Relaxed structures from a DFT study of an O vacancy near the interface of amorphous Al2O3 on ZnO(11-20)

They can include metastable forms and reference structures, such as a clean host or a free molecule. Learned potentials proposed many of the starting structures, and made any amorphous part.

A reaction's end (Al50H2O138Zn64), relaxed in r2SCAN:
254
Lattice="11.2082 0 0 0 10.4233 0 0 0 24.4161" pbc="T T T"
Zn 7.535 2.722 0.273
O 3.911 7.187 0.521
O 9.651 1.772 0.57
O 7.543 4.67 0.611
Zn 3.8 5.192 0.646
O 7.55 10.099 0.597
Zn 9.543 10.235 0.602
O 1.844 4.643 0.748
O 1.971 9.851 0.74
Zn 1.861 2.655 0.805
Zn 1.967 7.94 0.789
O 3.775 2.105 0.859
O 9.453 7.319 0.85
Zn 7.621 7.997 0.869
Zn 3.711 0.101 0.982
Zn 9.287 5.299 0.985
O 6.729 2.12 2.15
Zn 6.641 5.218 2.218
Zn 6.721 0.165 2.328
Zn 10.338 2.536 2.256
O 4.732 4.668 2.276
Zn 4.816 7.819 2.281
O 4.878 9.81 2.328
O 10.376 9.791 2.327
Zn 1.029 10.409 2.334
O 1.025 1.973 2.368
Zn 4.885 2.706 2.413
O 10.399 4.533 2.361
O 1.113 7.198 2.424
O 6.67 7.213 2.357
Zn 1.023 5.247 2.485
Zn 10.47 7.839 2.46
O 3.903 1.961 3.932
O 9.462 1.96 3.907
Zn 7.608 2.63 3.85
O 7.576 4.601 3.88
O 3.901 7.203 3.908
O 2.027 9.803 3.946
O 7.607 9.789 3.887
Zn 2.025 2.566 3.971
O 2.025 4.545 3.989
Zn 3.874 5.228 3.963
Zn 9.451 5.168 4.007
O 9.476 7.147 3.999
Zn 2.039 7.834 4.036
Zn 7.61 7.803 3.984
Zn 3.904 10.401 3.97
Zn 9.473 10.408 3.963
O 6.707 1.94 5.482
Zn 10.425 2.547 5.524
Zn 6.69 5.173 5.536
Zn 6.712 10.383 5.548
O 1.086 1.927 5.571
Zn 4.841 2.57 5.559
O 4.819 4.549 5.55
O 10.432 4.524 5.579
Zn 1.09 5.156 5.621
O 1.093 7.134 5.614
O 6.695 7.15 5.597
Zn 4.83 7.772 5.565
Zn 10.429 7.758 5.613
O 4.846 9.747 5.552
O 10.428 9.737 5.554
Zn 1.085 10.374 5.577
Zn 7.649 2.526 7.107
O 7.64 4.505 7.138
O 3.909 1.908 7.163
O 9.514 1.891 7.154
Zn 2.042 2.533 7.172
O 2.038 4.51 7.225
Zn 3.904 5.143 7.187
Zn 9.509 5.123 7.209
O 3.906 7.12 7.192
O 9.505 7.101 7.235
Zn 2.035 7.742 7.228
Zn 7.639 7.743 7.212
O 2.035 9.719 7.18
O 7.647 9.719 7.16
Zn 9.515 10.336 7.191
Zn 3.902 10.352 7.159
Zn 4.886 2.529 8.739
Zn 10.469 2.509 8.734
Zn 6.715 5.13 8.74
O 1.129 1.89 8.819
O 6.739 1.871 8.753
O 4.847 4.505 8.82
O 10.459 4.484 8.838
Zn 1.122 5.111 8.848
Zn 4.862 7.727 8.791
Zn 10.452 7.701 8.827
O 4.859 9.7 8.761
O 10.446 9.679 8.829
Zn 1.1 10.332 8.786
Zn 6.726 10.316 8.785
O 1.116 7.09 8.88
O 6.735 7.106 8.882
Zn 2.14 2.535 10.348
Zn 7.692 2.486 10.316
O 7.656 4.465 10.348
Zn 3.909 10.346 10.325
O 9.56 1.848 10.394
O 3.997 1.907 10.396
Zn 3.929 5.107 10.428
Zn 9.528 5.059 10.447
Zn 2.127 7.715 10.414
O 2.05 9.682 10.395
O 7.654 9.689 10.439
Zn 9.527 10.291 10.428
O 2.048 4.513 10.51
O 3.987 7.083 10.465
O 9.525 7.051 10.52
Zn 7.67 7.724 10.465
Zn 10.63 2.445 11.87
O 4.881 9.685 11.928
O 1.274 1.817 12.044
Zn 4.891 2.489 12.034
Zn 6.783 5.076 11.97
Zn 10.532 7.734 11.985
O 6.81 1.866 12.062
O 10.499 4.404 12.116
Zn 4.889 7.691 12.09
Zn 6.764 10.215 12.117
Zn 1.216 10.252 12.068
O 4.897 4.511 12.152
Zn 1.178 5.094 12.193
O 1.195 7.143 12.218
O 10.494 9.705 12.164
O 6.794 7.029 12.365
O 8.034 4.272 13.233
O 8.145 9.208 13.275
O 2.597 9.429 13.301
O 3.705 1.595 13.365
O 9.307 1.644 13.391
Al 7.737 2.559 13.422
Al 2.142 2.396 13.539
O 2.479 4.164 13.456
O 3.696 6.794 13.459
Al 4.133 10.305 13.486
Al 4.011 5.041 13.647
Al 2.204 7.756 13.575
Al 9.731 4.794 13.723
O 9.518 6.742 13.73
Al 7.834 7.536 13.715
Al 9.518 10.254 13.666
O 0.658 2.756 14.424
O 0.272 5.378 14.381
O 5.584 10.028 14.383
O 11.006 0.197 14.6
O 6.767 2.062 14.799
Al 10.41 1.943 14.892
O 1.015 8.087 14.949
O 4.932 4.306 14.966
Al 10.917 6.879 15.007
O 9.57 3.662 15.143
H 9.558 8.482 15.091
Al 1.355 4.269 15.348
Al 6.792 0.318 15.368
O 7.486 7.234 15.432
O 8.559 0.087 15.471
H 10.03 8.697 15.63
Al 0.953 9.835 15.687
O 2.399 0.3 15.825
O 2.748 5.557 15.795
O 2.515 3.009 15.991
Al 6.125 3.219 15.967
O 4.915 7.73 16.337
Al 3.778 4.172 16.382
O 6.903 4.809 16.437
Al 6.145 6.43 16.555
O 10.204 6.607 16.596
O 10.204 1.79 16.666
Al 10.061 3.538 16.847
Al 8.618 7.33 16.824
Al 3.123 1.515 16.912
O 0.395 4.394 16.923
O 6.314 0.011 17.034
O 4.689 2.712 17.007
Al 3.415 6.782 17.016
Al 9.416 0.17 17.084
O 11.062 9.69 17.166
O 7.267 2.567 17.335
O 4.634 5.464 17.522
Al 4.997 9.161 17.631
O 8.738 8.843 17.715
O 1.712 6.902 17.75
O 3.942 0.118 17.923
Al 7.474 4.198 17.973
Al 0.214 5.93 18.008
O 7.273 6.84 17.961
O 9.207 4.396 18.164
Al 6.954 1.14 18.293
O 2.13 1.628 18.489
O 3.893 7.922 18.46
O 8.641 0.712 18.649
O 2.809 4.213 18.842
Al 11.079 9.031 18.843
Al 7.578 8.315 18.978
Al 1.335 3.096 19.123
Al 4.536 4.516 19.079
O 10.619 7.299 19.102
Al 2.368 7.712 19.192
O 6.111 9.252 19.186
Al 2.805 0.179 19.251
O 6.285 4.137 19.269
O 1.604 9.279 19.305
O 10.866 2.424 19.397
O 0.398 4.786 19.434
Al 9.977 3.978 19.802
O 6.257 1.501 19.982
Al 9.675 1.276 20.093
O 10.377 9.959 20.176
O 8.62 2.802 20.276
O 2.171 6.679 20.508
O 8.136 7.807 20.538
Al 5.658 10.32 20.548
Al 6.964 3.129 20.627
Al 2.333 4.855 20.703
Al 9.762 6.989 20.681
O 3.868 10.335 20.712
O 4.198 4.779 20.8
O 1.804 3.088 20.876
O 9.448 5.258 20.931
O 6.855 4.429 21.839
O 11.026 7.681 21.753
O 6.626 9.683 21.873
O 1.352 0.208 22.025
O 10.105 1.183 21.952
Al 10.861 9.938 21.954
Al 1.637 2.014 22.213
Al 5.268 5.125 22.152
O 5.438 6.886 22.16
Al 1.579 7.126 22.176
Al 7.082 7.825 22.173
O 1.805 5.304 22.377
Al 3.09 10.144 22.41
Al 8.632 4.972 22.575
O 2.904 8.304 22.553
O 3.274 1.609 22.748
O 8.48 6.834 22.78
O 8.752 3.288 23.049
Al 10.094 2.281 23.356
Al 4.556 7.958 23.439
O 10.143 9.25 23.439
O 0.639 2.819 23.472
O 4.589 4.199 23.512
O 6.109 1.609 23.594
O 10.265 5.333 23.605
Al 10.203 7.398 23.581
O 4.498 9.839 23.593
Al 6.339 10.199 23.641
Al 4.539 2.424 23.693
Al 0.808 5.085 23.781
O 6.372 8.274 23.842
O 0.838 7.009 23.919

A reaction's end (Al50H2O138Zn64), relaxed in r2SCAN:
254
Lattice="11.2082 0 0 0 10.4233 0 0 0 24.4161" pbc="T T T"
Zn 7.499 2.718 0.265
O 3.923 7.174 0.528
O 9.701 1.735 0.589
Zn 3.812 5.175 0.626
O 7.559 10.067 0.592
Zn 9.555 10.204 0.582
O 7.532 4.624 0.718
Zn 1.859 2.628 0.8
O 1.856 4.62 0.762
O 9.465 7.285 0.847
Zn 1.965 7.92 0.77
Zn 7.63 7.941 0.827
O 1.978 9.825 0.799
Zn 3.723 0.082 0.945
O 3.775 2.092 0.86
Zn 9.293 5.256 0.944
O 6.721 2.1 2.19
Zn 6.727 0.143 2.304
Zn 10.341 2.538 2.257
O 4.718 4.668 2.294
Zn 6.627 5.23 2.271
Zn 4.817 7.823 2.264
O 4.872 9.814 2.336
O 10.373 9.779 2.338
O 1.034 1.977 2.394
Zn 4.88 2.703 2.404
O 10.399 4.536 2.378
O 1.117 7.196 2.442
O 6.676 7.227 2.371
Zn 10.469 7.825 2.444
Zn 1.021 10.411 2.354
Zn 1.028 5.244 2.472
O 9.47 1.983 3.928
Zn 7.61 2.645 3.857
O 7.577 4.618 3.93
O 3.908 7.226 3.919
O 7.606 9.812 3.901
Zn 3.902 0.001 3.958
Zn 9.473 0.004 3.952
O 3.905 1.987 3.951
Zn 2.026 2.59 3.984
O 2.015 4.571 4.011
Zn 3.864 5.25 3.966
Zn 9.453 5.19 4.004
O 9.483 7.17 4.02
Zn 7.617 7.828 3.985
Zn 2.041 7.855 4.036
O 2.027 9.825 3.978
Zn 6.707 0.001 5.547
O 6.712 1.982 5.511
Zn 10.431 2.591 5.537
O 1.092 1.971 5.602
Zn 4.845 2.61 5.568
O 4.815 4.59 5.564
O 10.427 4.569 5.599
Zn 1.085 5.197 5.636
Zn 6.687 5.216 5.564
O 1.102 7.176 5.634
O 6.706 7.194 5.618
Zn 4.838 7.813 5.566
Zn 10.435 7.797 5.628
O 4.843 9.788 5.553
O 10.429 9.777 5.553
Zn 1.084 10.415 5.595
Zn 7.659 2.576 7.135
O 3.914 1.956 7.172
O 9.529 1.951 7.173
Zn 2.044 2.577 7.218
O 2.033 4.556 7.238
O 7.64 4.555 7.157
Zn 3.896 5.19 7.202
Zn 9.508 5.179 7.236
O 3.919 7.167 7.195
Zn 7.654 7.8 7.237
O 2.035 9.77 7.191
O 7.649 9.774 7.151
Zn 3.9 10.398 7.164
Zn 9.516 10.393 7.185
O 9.519 7.158 7.258
Zn 2.044 7.794 7.253
O 4.869 9.74 8.738
O 6.749 1.923 8.765
Zn 4.89 2.568 8.767
Zn 10.482 2.579 8.775
O 4.849 4.545 8.808
O 10.453 4.557 8.849
Zn 6.716 5.181 8.771
Zn 4.886 7.769 8.809
O 10.452 9.727 8.781
Zn 1.101 10.38 8.821
Zn 6.73 10.364 8.795
O 1.141 1.942 8.855
Zn 1.121 5.155 8.884
O 1.129 7.137 8.878
O 6.766 7.155 8.894
Zn 10.462 7.75 8.881
O 7.665 4.521 10.339
Zn 3.926 10.37 10.335
O 3.998 1.931 10.387
O 9.565 1.934 10.389
Zn 7.697 2.539 10.363
Zn 3.912 5.117 10.441
O 3.998 7.09 10.427
O 2.084 9.702 10.364
O 7.665 9.698 10.38
Zn 9.512 10.373 10.388
Zn 2.128 2.552 10.464
O 2.038 4.533 10.503
Zn 9.55 5.083 10.529
Zn 2.134 7.733 10.461
Zn 7.707 7.734 10.532
O 9.59 7.102 10.569
O 4.901 9.674 11.889
O 6.793 1.797 12.02
Zn 10.658 2.353 11.973
Zn 6.794 5.052 12.024
O 10.547 9.906 11.964
O 1.344 1.818 12.125
Zn 4.887 2.457 12.073
O 10.492 4.342 12.107
O 4.894 4.488 12.098
Zn 4.863 7.687 12.098
Zn 10.566 7.816 12.084
Zn 6.794 10.164 12.13
Zn 1.273 10.271 12.094
O 1.269 7.12 12.169
Zn 1.126 5.088 12.252
O 6.761 7.024 12.295
O 8.015 4.101 13.144
O 8.182 9.149 13.151
O 2.635 9.364 13.246
O 9.309 1.518 13.38
O 3.739 1.554 13.381
Al 7.748 2.417 13.408
O 2.464 4.155 13.41
O 3.716 6.764 13.441
Al 4.152 10.261 13.484
Al 3.999 5.012 13.6
Al 2.197 7.708 13.623
H 10.614 8.333 13.637
Al 9.646 10.045 13.643
Al 9.671 4.736 13.729
O 9.242 6.465 13.725
Al 7.809 7.507 13.701
Al 2.189 2.377 13.759
O 5.632 9.94 14.326
O 0.562 2.804 14.366
O 0.216 5.479 14.351
O 11.075 0.163 14.582
O 6.751 1.968 14.781
Al 10.387 1.87 14.867
O 4.923 4.227 14.876
Al 10.742 7.051 14.934
O 9.508 3.598 15.128
O 1.159 8.023 15.08
Al 1.285 4.33 15.282
Al 6.823 0.224 15.352
O 7.354 7.305 15.393
H 9.63 8.297 15.386
O 8.58 10.416 15.456
O 2.415 0.282 15.738
O 2.536 2.934 15.734
Al 0.973 9.756 15.7
O 2.732 5.508 15.756
Al 6.117 3.173 15.915
Al 3.765 4.127 16.276
O 6.863 4.792 16.347
O 4.871 7.705 16.333
Al 6.175 6.451 16.502
O 10.202 1.742 16.639
O 10.205 6.466 16.613
Al 8.727 7.476 16.609
Al 3.133 1.467 16.845
Al 10.057 3.492 16.806
O 4.636 2.676 16.949
O 0.429 4.288 16.904
Al 3.395 6.739 16.996
O 6.316 10.388 17.02
Al 9.458 0.101 17.054
O 11.126 9.707 17.202
O 7.224 2.571 17.304
O 4.609 5.41 17.465
Al 4.992 9.098 17.628
O 1.721 6.83 17.751
O 8.808 8.833 17.766
O 3.93 0.061 17.877
Al 7.463 4.24 17.887
Al 0.187 5.895 17.933
O 7.336 6.811 17.869
O 9.194 4.305 18.145
Al 6.984 1.12 18.238
O 2.137 1.611 18.421
O 3.886 7.873 18.476
O 8.664 0.718 18.614
O 2.798 4.18 18.836
Al 11.064 9.015 18.84
Al 7.609 8.223 18.933
Al 4.528 4.491 19.023
Al 1.32 3.074 19.074
O 10.667 7.282 19.107
Al 2.797 0.148 19.202
O 6.291 4.14 19.217
Al 2.345 7.666 19.177
O 6.132 9.172 19.169
O 1.603 9.25 19.326
O 10.874 2.376 19.398
O 0.376 4.752 19.391
Al 9.973 3.931 19.764
O 6.263 1.466 19.93
Al 9.67 1.246 20.072
O 10.368 9.932 20.205
O 8.631 2.761 20.318
Al 6.959 3.107 20.544
O 2.174 6.64 20.51
O 8.143 7.737 20.529
Al 5.676 10.276 20.493
Al 9.795 6.941 20.63
Al 2.339 4.815 20.67
O 3.878 10.321 20.68
O 4.209 4.731 20.768
O 1.793 3.053 20.851
O 9.452 5.217 20.91
O 6.856 4.374 21.809
O 11.015 7.584 21.776
O 6.62 9.654 21.856
O 1.358 0.188 22.044
O 10.118 1.18 21.979
Al 10.861 9.945 21.962
Al 5.272 5.084 22.115
Al 7.087 7.782 22.142
Al 1.637 1.997 22.197
O 5.438 6.846 22.159
Al 1.588 7.079 22.164
O 1.84 5.257 22.377
Al 3.104 10.121 22.362
Al 8.626 4.936 22.515
O 2.905 8.278 22.553
O 3.277 1.592 22.742
O 8.444 6.771 22.813
O 8.748 3.292 23.125
Al 10.101 2.276 23.372
Al 4.556 7.929 23.42
O 10.158 9.208 23.435
O 0.657 2.82 23.481
O 4.609 4.179 23.511
O 6.107 1.579 23.632
O 10.284 5.304 23.597
Al 10.216 7.343 23.553
O 4.496 9.817 23.583
Al 6.344 10.167 23.621
Al 4.539 2.403 23.683
Al 0.828 5.035 23.766
O 6.369 8.253 23.829
O 0.861 6.964 23.926

A reaction's end (Al50H2O138Zn64), relaxed in r2SCAN:
254
Lattice="11.2082 0 0 0 10.4233 0 0 0 24.4161" pbc="T T T"
Zn 7.531 2.738 0.203
O 7.637 4.868 0.311
O 3.911 7.222 0.504
O 7.57 10.154 0.5
O 9.802 1.796 0.583
Zn 3.792 5.225 0.605
Zn 9.582 10.286 0.621
Zn 1.868 2.669 0.746
O 1.85 4.665 0.734
O 1.979 9.877 0.746
O 3.786 2.124 0.791
Zn 1.98 7.973 0.792
Zn 7.639 8.077 0.8
Zn 3.723 0.123 0.933
O 9.475 7.4 0.854
Zn 9.347 5.393 1.075
O 6.796 2.205 2.043
Zn 6.703 5.276 2.056
O 4.811 4.699 2.188
Zn 4.852 7.864 2.243
Zn 1.063 0.028 2.344
Zn 6.761 0.223 2.25
Zn 10.404 2.566 2.281
Zn 4.912 2.732 2.338
O 6.712 7.253 2.284
O 10.408 9.835 2.344
O 4.921 9.86 2.275
O 1.091 2.014 2.355
O 10.428 4.566 2.401
O 1.134 7.224 2.426
Zn 1.064 5.273 2.482
Zn 10.504 7.892 2.481
Zn 7.648 2.676 3.8
O 7.603 4.652 3.757
O 7.63 9.834 3.818
Zn 3.957 0.005 3.939
O 3.975 1.992 3.881
O 9.495 2 3.914
Zn 3.955 5.251 3.904
O 3.953 7.228 3.87
Zn 7.635 7.84 3.93
O 2.081 9.829 3.938
Zn 9.498 0.023 3.976
Zn 2.093 2.596 3.953
O 2.098 4.576 3.963
Zn 9.478 5.203 4.046
O 9.5 7.181 4
Zn 2.089 7.858 4.025
O 6.765 1.974 5.437
O 1.136 1.951 5.542
Zn 4.893 2.592 5.528
Zn 10.472 2.569 5.537
O 4.879 4.572 5.504
Zn 6.751 5.191 5.476
O 6.741 7.168 5.548
Zn 4.875 7.791 5.54
O 4.889 9.77 5.529
O 10.469 9.764 5.549
Zn 6.753 10.411 5.502
O 10.478 4.55 5.593
Zn 1.145 5.179 5.592
O 1.136 7.158 5.598
Zn 10.47 7.783 5.614
Zn 1.132 10.396 5.568
O 3.967 1.922 7.133
Zn 2.093 2.547 7.149
Zn 7.693 2.544 7.085
O 7.683 4.527 7.104
O 7.684 9.73 7.111
O 9.559 1.912 7.168
O 2.099 4.524 7.187
Zn 9.558 5.136 7.24
Zn 3.97 5.153 7.156
O 3.957 7.133 7.169
O 9.546 7.116 7.228
Zn 7.678 7.748 7.177
Zn 2.083 7.756 7.216
O 2.085 9.733 7.166
Zn 3.953 10.361 7.153
Zn 9.553 10.354 7.191
O 6.797 1.884 8.745
Zn 4.934 2.528 8.724
Zn 6.76 10.324 8.733
O 1.17 1.895 8.779
Zn 10.506 2.508 8.771
O 4.916 4.507 8.792
Zn 1.155 5.125 8.793
Zn 6.795 5.117 8.752
O 6.772 7.097 8.844
Zn 4.9 7.73 8.782
Zn 10.492 7.713 8.831
O 4.891 9.708 8.777
O 10.491 9.695 8.817
Zn 1.149 10.338 8.777
O 10.494 4.487 8.879
O 1.158 7.104 8.858
Zn 2.17 2.545 10.315
Zn 7.75 2.477 10.321
O 9.614 1.843 10.449
O 4.032 1.895 10.371
O 2.101 4.529 10.424
O 7.735 4.454 10.385
Zn 3.987 5.112 10.388
Zn 2.129 7.707 10.428
Zn 7.722 7.692 10.428
O 2.078 9.674 10.392
O 7.701 9.67 10.361
Zn 3.937 10.33 10.36
Zn 9.581 10.273 10.436
Zn 9.613 5.058 10.537
O 9.581 7.047 10.488
O 4.003 7.091 10.453
O 1.306 1.793 11.967
Zn 10.652 2.447 11.967
Zn 4.902 2.482 12.008
Zn 6.902 5.021 12.045
O 4.927 9.709 12.017
Zn 6.81 10.215 12
O 6.828 1.861 12.085
O 4.982 4.503 12.131
Zn 1.213 5.104 12.113
Zn 10.503 7.62 12.102
Zn 4.894 7.698 12.082
Zn 1.18 10.23 12.051
O 1.211 7.132 12.241
O 10.468 9.64 12.16
O 10.577 4.398 12.265
O 6.76 6.986 12.277
O 2.501 4.133 13.222
O 8.048 9.163 13.207
O 2.578 9.442 13.273
O 9.265 1.548 13.445
O 3.725 1.624 13.376
O 8.118 4.219 13.392
Al 2.15 2.419 13.466
Al 7.755 2.524 13.458
Al 3.958 5.049 13.51
O 9.427 6.623 13.468
O 3.689 6.81 13.46
Al 4.099 10.325 13.54
Al 7.861 7.451 13.594
Al 2.193 7.774 13.602
Al 9.457 10.123 13.662
Al 9.833 4.883 13.907
O 0.603 2.476 14.318
O 10.919 10.415 14.639
O 0.391 5.328 14.744
O 5.382 10.081 14.662
Al 10.34 1.745 14.941
O 6.738 2.135 14.867
H 9.883 7.906 14.872
O 4.702 4.521 15.003
O 1.274 8.054 15.156
O 7.561 7.062 15.314
H 9.806 8.521 15.303
Al 6.734 0.386 15.415
O 9.855 3.564 15.354
O 8.467 10.4 15.434
Al 0.712 3.765 15.559
O 2.27 0.347 15.832
Al 5.848 3.376 15.754
Al 0.894 9.754 15.774
O 2.366 3.097 15.914
O 2.668 5.922 16.036
Al 0.867 6.537 16.018
O 6.894 4.672 16.343
Al 6.292 6.35 16.427
O 5.266 7.843 16.398
Al 3.473 4.311 16.553
Al 8.765 7.245 16.628
O 10.204 1.49 16.685
O 10.281 6.437 16.673
Al 3.056 1.551 16.854
O 4.618 2.783 16.902
Al 3.8 6.953 16.889
O 6.378 0.294 17.131
Al 9.343 10.349 17.068
O 10.973 9.48 17.236
Al 9.814 3.099 17.315
O 0.313 3.924 17.311
O 4.766 5.567 17.497
Al 5.085 9.347 17.538
O 7.947 2.773 17.591
O 8.536 8.719 17.552
O 1.171 6.832 17.833
O 3.929 0.191 17.855
O 7.445 6.531 17.873
Al 7.557 4.513 17.99
O 3.628 8.06 18.187
Al 7.18 1.355 18.316
Al 10.897 5.849 18.326
O 2.04 1.608 18.411
O 2.863 4.198 18.431
O 9.325 4.652 18.42
O 8.687 0.535 18.693
Al 1.228 3.154 18.861
Al 7.514 8.103 18.874
Al 10.997 8.928 18.946
Al 4.536 4.519 18.993
Al 2.194 7.633 19.024
O 6.043 9.086 19.08
Al 2.743 0.147 19.161
O 10.699 2.463 19.241
O 6.287 4.125 19.208
O 10.267 7.295 19.296
O 1.534 9.238 19.298
O 0.398 4.806 19.678
O 6.278 1.499 19.906
Al 9.925 3.959 20.039
Al 9.669 1.224 20.104
O 10.366 9.937 20.252
O 8.595 2.724 20.374
O 2.163 6.709 20.441
Al 5.66 10.285 20.396
O 7.898 7.675 20.503
Al 6.935 3.133 20.616
O 3.867 10.317 20.598
O 1.802 3.067 20.675
O 4.062 4.774 20.671
Al 2.13 4.881 20.66
Al 9.528 6.959 20.95
O 9.359 5.192 21.158
O 6.736 4.384 21.845
O 10.998 7.665 21.796
O 6.577 9.691 21.784
O 10.205 1.248 21.933
O 1.396 0.238 21.959
Al 10.917 9.988 21.98
Al 1.669 2.057 22.083
Al 5.144 5.117 22.051
O 5.371 6.872 22.14
Al 1.564 7.158 22.13
Al 6.996 7.834 22.124
O 1.75 5.332 22.34
Al 3.122 10.168 22.306
O 2.89 8.329 22.511
O 3.304 1.647 22.625
O 8.54 6.967 22.723
Al 8.522 4.962 22.858
O 8.733 3.22 23.083
Al 10.16 2.313 23.361
O 0.702 2.87 23.385
O 4.495 4.225 23.444
Al 4.52 7.981 23.407
O 6.096 1.641 23.527
O 10.232 9.321 23.472
O 4.486 9.869 23.534
Al 4.525 2.45 23.616
Al 10.265 7.477 23.61
Al 6.325 10.236 23.553
O 10.255 5.34 23.695
Al 0.803 5.12 23.782
O 6.349 8.303 23.788
O 0.868 7.029 23.923
